Computed values

Q: What does MACE-MPA-0 (machine-learned potential) give for Y6InBiCO (No. 216)?
A: The bulk modulus B0 is 70 GPa.

Task: estimate the PBEsol result for Ta2MoN3 (No. 190).
Answer: lowest zone-centre optic mode frequency (negative when imaginary) 135.2 1/cm

Task: estimate the r²SCAN+D3(BJ) result for CS2 (No. 64).
Answer: atomic volume 25.7 Å³/atom

Task: estimate the r²SCAN+SOC result for NbW2Pd3 (No. 123).
Answer: theoretical E_gap 0.00 eV

Q: What does PBEsol give for Lu2AlGaN4 (No. 12) (remark: without LO-TO splitting)?
A: The highest Γ-point phonon frequency is 628 1/cm.

Q: What does MACE-MPA-0 (machine-learned potential) give for TiNb2Al (No. 131)?
A: The atomic volume is 17.4 Å³/atom.

Q: What does HSE06 give for LiLuRuH6 (No. 216)?
A: The theoretical E_gap is 4.14 eV.

Task: estimate the TM result for Pd3Si2 (R-3m) (-2.4% biaxial strain in the (0001) plane).
Answer: electronic DOS in a window of about ±0.2 eV centered on the Fermi energy 0.456 states/eV per atom and mean in-plane stress σ∥ (positive = tensile) -8.180 GPa

Q: What does optB88-vdW give for TaNi5 (No. 216) (-1.2% axial strain in the [111] direction)?
A: The electronic DOS in a window of about ±0.2 eV centered on the Fermi energy is 0.727 states/eV per atom.

Task: estimate the PBEsol result for In4N2PAs (No. 82) (+1.5% isotropic strain within the (001) plane) (remark: without LO-TO splitting).
Answer: highest Γ-point phonon frequency 491 1/cm

Task: estimate the SevenNet-0 (machine-learned potential) result for AuNiSb2 (No. 164).
Answer: atomic volume 21.0 Å³/atom

Task: estimate the AM05 result for In2ZrF6 (No. 12) (+2% axial strain in the [100] direction).
Answer: theoretical direct band gap 3.269 eV

Q: What does HSE06 give for ScLa2Y (P4/mmm) (remark: doubtful: the cell is unstable against strain in DFT)?
A: The Voigt–Reuss–Hill shear modulus is 24.32 GPa, the Young's modulus E in the Hill approximation is 59.51 GPa, the elastic stiffness constant C11 is 81.60 GPa, the elastic stiffness constant C12 is -2.10 GPa, the elastic stiffness constant C13 is 28.43 GPa and the elastic stiffness constant C33 is 50.38 GPa.

Q: What does PBEsol give for WCu4 (No. 139)?
A: The Voigt–Reuss–Hill shear modulus is 74.56 GPa, the Young's modulus E in the Hill approximation is 198.4 GPa, the elastic stiffness constant C11 is 333.6 GPa, the elastic stiffness constant C12 is 120.6 GPa, the elastic stiffness constant C13 is 156.4 GPa and the elastic stiffness constant C33 is 235.4 GPa.

Task: estimate the optB88-vdW result for Fe2Co3Si (P-3m1).
Answer: magnetization M 1.60 μB per atom

Task: estimate the LDA result for BaScZn4 (No. 47).
Answer: lowest zone-centre optic mode frequency (negative when imaginary) 86.51 1/cm

Task: estimate the r²SCAN result for AgHg2InSe3S (No. 8).
Answer: ρ_calc 6.652 g/cm³, ⟨dNN⟩ 2.564 angstrom, unit-cell edge length a 8.635 angstrom, unit cell dimension b 8.614 angstrom, length of lattice vector c 7.356 angstrom and angle between the a and c axes of the conventional cell 125.4 deg

Q: What does PBEsol give for Nb4Pt (No. 166)?
A: The elastic stiffness constant C33 is 334.9 GPa, the elastic stiffness constant C44 is 71.23 GPa, the Hill-averaged Poisson ratio is 0.349, the speed of sound (longitudinal, polycrystalline) is 5.208 km/s, the vt (polycrystal) is 2.507 km/s and the Debye temperature derived from elastic moduli is 326.8 K.

Task: estimate the PBEsol result for TiPt6Pd (No. 123) (+2% isotropic strain within the (001) plane).
Answer: electronic DOS in a window of about ±0.2 eV centered on the Fermi energy 0.954 states/eV per atom and mean in-plane stress σ∥ (positive = tensile) 5.403 GPa

Task: estimate the PET-OMat-S (machine-learned potential) result for NaLiCa2AsP (No. 25) (superlattice, 1/1 stacking).
Answer: Debye temperature derived from elastic moduli 312.2 K

Task: estimate the r²SCAN+D3(BJ) result for monoclinic Cu2GeS3 (-0.8% axial strain in the [001] direction).
Answer: E_strained − E_unstrained 0.353 meV per atom and uniaxial stress (tension positive) -0.786 GPa

Task: estimate the r²SCAN+D3(BJ) result for Lu3InC2F4 (No. 8).
Answer: average electronic part of the relative permittivity 5.824 and direction-averaged n(0) 2.413

Q: What does r²SCAN give for Ga3AlP2Sb2 (No. 156) (+1% axial strain in the [11-20] direction)?
A: The unit-cell edge length a is 4.091 angstrom, the length of lattice vector c is 13.54 angstrom, the ρ_calc is 4.554 g/cm³, the ⟨dNN⟩ is 2.449 angstrom, the shortest Sb nearest-neighbour distance is 2.575 angstrom and the longest Sb bond length in the first coordination shell is 2.653 angstrom.

Task: estimate the mBEEF result for Ta2IrAl3 (No. 194).
Answer: ΔHf -0.62 eV per atom

Q: What does r²SCAN give for YZn2Al (No. 166)?
A: The in-plane ρ0 × λ (⊥ c) is 12.11 10⁻¹⁶ Ω m² and the ρ0λ along c is 12.31 10⁻¹⁶ Ω m².

Task: estimate the PBEsol result for ScAuCo4 (F-43m).
Answer: magnetization M 0.93 μB per atom

Task: estimate the PBEsol result for KIrS2 (No. 164).
Answer: me* 0.43 m_0

Q: What does MACE-MPA-0 (machine-learned potential) give for La4NiPt3Si4 (No. 5)?
A: The Voigt–Reuss–Hill shear modulus is 29.21 GPa, the Young's modulus E in the Hill approximation is 78.50 GPa, the highest Γ-point phonon frequency of the simulation cell is 292.4 1/cm, the excess enthalpy over a mechanical mixture of I41md LaNiSi and I41md LaPtSi is 1.036 meV per atom, the Hill-averaged Poisson ratio is 0.344 and the speed of sound (longitudinal, polycrystalline) is 3.863 km/s.

Q: What does r²SCAN give for Ga2SnTe (No. 122)?
A: The ΔHf is -0.19 eV per atom.

Task: estimate the MACE-MPA-0+D3(BJ) (machine-learned potential) result for SnGe2As3 (No. 8).
Answer: ΔHf -0.01 eV per atom

Task: estimate the MACE-MPA-0 (machine-learned potential) result for BeZnS2 (No. 160) ((0001) plane strained biaxially by +1.6%, remaining dimensions unchanged).
Answer: E_strained − E_unstrained 4.952 meV per atom and mean in-plane stress σ∥ (positive = tensile) 2.779 GPa

Q: What does HSE06 give for Zr3Ti3Ge2As (No. 189)?
A: The atomic volume is 17.8 Å³/atom.